## Ta8Sn [I4/mmm], (100) surface, 19.6 Å film
DFT-HSE06 results
work function: 4.08 eV

## (010)-oriented Al2Cu surface [#11], film 9.7 angstroms in thickness
BEEF-vdW results
work function: 4.49 eV

## (010)-oriented Sr2Ag surface [#12], film 8.6 angstroms in thickness
DFT-PBEsol results
work function: 2.71 eV

## (010)-oriented FeIr4Rh3 surface [#12], film 6.7 angstroms in thickness
optB88-vdW results
work function: 4.57 eV

## (11-20)-oriented Co2AgAl surface [#187], film 5.3 angstroms in thickness
HISS results
work function: 4.01 eV

## Ta4GeSi [P4/mcc], (101) surface, 3.9 Å film
DFT-HSE06 results
work function: 4.27 eV

## (0001)-oriented Pd2SnSe3 surface [#164], film 10.0 angstroms in thickness
DFT-HSE06 results
work function: 4.71 eV

## (010)-oriented Sc3CoAg2 surface [#65], film 20.5 angstroms in thickness
DFT-HSE06 results
work function: 3.37 eV

## Au7In6Sb2 [P-3m1], (0001) surface, 18.7 Å film
DFT-r2SCAN results
remark: doubtful
work function: 3.98 eV

## MgMnAu2, (110) film, about 9 Å thick
N12 results
work function: 3.90 eV

## ScCl (scandium monochloride) [#166], freestanding sheet, thickness of 2 layers
HSE06+D3(BJ) results
work function: 4.32 eV

## (100)-oriented Pd4Au5 surface [#139], film 17.0 angstroms in thickness
DFT-HSE06 results
work function: 4.90 eV

## Tl2WCl4Br2 [C2/m], (110) surface, 11.4 Å film
DFT-PBEsol results
work function: 4.52 eV

## Y2ScZr3N6 [C2/m], (010) surface, 4.9 Å film
HISS+SOC results
work function: 2.54 eV

## (100)-oriented Hf2PdGe2 surface [#127], film 13.1 angstroms in thickness
DFT-r2SCAN results
work function: 3.57 eV

## (010)-oriented Ag2Te3 surface [#71], film 8.7 angstroms in thickness
DFT-PBEsol results
work function: 3.91 eV

## (11-20)-oriented Sc2PBi surface [#194], film 5.7 angstroms in thickness
DFT-PBEsol results
work function: 3.95 eV

## (10-10)-oriented Ru5Rh surface [#155], film 8.1 angstroms in thickness
DFT-HSE06 results
work function: 4.38 eV

## (11-20)-oriented Co3Pd3Ni surface [#160], film 5.2 angstroms in thickness
DFT-r2SCAN results
work function: 4.51 eV

## (100)-oriented Pt4Ni5 surface [#139], film 3.9 angstroms in thickness
DFT-r2SCAN results
work function: 4.64 eV

## (0001)-oriented bcc vanadium surface, film 10.6 angstroms in thickness
rev-vdW-DF2 results
work function: 4.14 eV
measured: V (bcc, Im-3m): work function 4.11 eV (photoelectric)

## (101)-oriented Sc2Cu2Bi surface [#127], film 10.0 angstroms in thickness
DFT-PBEsol results
work function: 3.38 eV

## (110)-oriented Ti4Ga5Sn surface [#83], film 4.5 angstroms in thickness
DFT-r2SCAN results
work function: 3.70 eV

## (110)-oriented PdNi4 surface [#87], film 4.0 angstroms in thickness
DFT-r2SCAN results
work function: 4.34 eV

## (110)-oriented Ti4Ru5Ga surface [#123], film 4.3 angstroms in thickness
DFT-PBEsol results
work function: 4.58 eV

## (001)-oriented Sn2HgS3 surface [#139], film 17.7 angstroms in thickness
DFT-PBEsol results
work function: 4.18 eV

## (100)-oriented Nb2Ti3C5 surface [#12], film 17.8 angstroms in thickness
HISS results
work function: 4.02 eV

## MgPd2Cu, (110) film, about 11 Å thick, with Al for the outermost Cu
vdW-DF results
work function: 4.06 eV

## (11-20)-oriented ScInAl surface [#187], film 13.9 angstroms in thickness
DFT (LDA) results
work function: 4.42 eV

## Ca3YZr2N6 [C2/m], (010) surface, 10.0 Å film
DFT-PBEsol results
work function: 3.84 eV

## (110)-oriented ScHfIrCu surface [#216], film 11.4 angstroms in thickness
DFT-r2SCAN results
work function: 3.89 eV

## (010)-oriented Sr2Ni2Sn2N surface [#12], film 6.2 angstroms in thickness
DFT-HSE06 results
work function: 3.49 eV